First-principles data

Task: estimate the r2SCAN+rVV10 result for an AlFe<sub>5</sub>V<sub>4</sub>(110) slab (P4/mmm, #123) (4.0 Å thick) (remark: doubtful).
Answer: magnetization M 0.32 μB/atom

Task: estimate the PBEsol result for a film with its surfaces parallel to the (110) planes of TiNaCs<sub>2</sub>Br<sub>6</sub> (~8 Å thick, outermost Br replaced by Cl).
Answer: magnetization M 0.10 μB/atom

Q: What does PBEsol give for the (001) surface of CmAs (Fm-3m) (5.8 Å film)?
A: The magnetization M is 3.49 μB/atom.

Q: What does r2SCAN give for In<sub>2</sub>MoNaF<sub>6</sub> (P4/mmm, #123)?
A: The magnetization M is 0.30 μB/atom.

Q: What does MS1 give for Cu<sub>3</sub>MnN (Pm-3m, #221)?
A: The magnetization M is 0.89 μB/atom.

Task: estimate the PBEsol result for a FeCaBa<sub>2</sub>O<sub>6</sub>(110) slab (Fm-3m, #225) (11.5 Å thick).
Answer: magnetization M 0.40 μB/atom

Q: What does r2SCAN+rVV10 give for the (110) surface of Cs2TlMnCl6 (Fm-3m) (7.5 Å film)?
A: The magnetization M is 0.40 μB/atom.

Q: What does HSE12 give for a film with its surfaces parallel to the (110) planes of MnInI<sub>3</sub> (thickness ≈ 8 Å, indices referred to the ordered cell, Br substituted for the outermost I)?
A: The magnetization M is 1.00 μB/atom.